Simulation summary

According to r2SCAN+rVV10, the point defect Al_Pt in PtPd4InGe [P4/mmm] (substituted fraction x = 1/4) has a substitutional energy of -0.74 eV.
At the WC level, the point defect S_N in Ti3InN [Cmmm] (substituted fraction x = 1/6) (remark: doubtful: it includes the strain energy of another functional's geometry) shows a substitutional energy of 2.20 eV.
At the PET-MAD-S 1.6 (machine-learned potential) level, the point defect Au_Hg (site 2 of 2) in SnHg3Se4 [I-42m] (substituted fraction x = 1/12) shows a substitutional energy of 0.42 eV.
At the PET-OMAD-S (machine-learned potential) level, the point defect Lu_Sc (8-fold site) in Sc3PtNi2 [P4/mmm] (substituted fraction x = 1/12) shows a substitutional energy of 0.13 eV.
At the DFT-PBEsol level, the point defect Se_Te in SrAg2Te2 [I4/mmm] (substituted fraction x = 1/18) shows a substitutional energy of -0.29 eV.
According to DFT-HSE06, the point defect Ni_Mn in MnBiAsO5 [P-1] (substituted fraction x = 1/4) has a substitutional energy of 1.20 eV.
At the optPBE-vdW level, Sn substituting for Mn in NaMnSi2O6 [C2/c] (1 in 4) (remark: doubtful: it includes the strain energy of another functional's geometry) shows a substitutional energy of 0.62 eV.
According to AM05, the point defect Hg_In in Zr5InPb3 [P6_3/mcm] (substituted fraction x = 1/4) (remark: doubtful: it includes the strain energy of another functional's geometry) has a substitutional energy of 0.02 eV.